Calculated properties

1. amorphous InGaZnO4, O atom (neighbours Ga at 1.91 Å (which has 4 O), Ga at 1.94 Å (4 O), In at 2.20 Å (5 O), Zn at 2.24 Å (4 O); 3.59 Å from the defect) at an O vacancy (charge 0; the missing O was bonded to 1 In, 1 Ga and 2 Zn; nearest metals Ga at 1.7 Å, Zn at 1.8 Å, Zn at 2.3 Å, In at 2.4 Å and Zn at 3.2 Å): r2SCAN (remark: not checked against measurements; a learned potential made the glass; with the core hole its sign may differ) initial-state O 1s binding-energy shift (relative to its element's mean in the defect-free film) 0.93 eV, initial-state O 1s binding-energy shift (relative to the same atom without the defect) 0.53 eV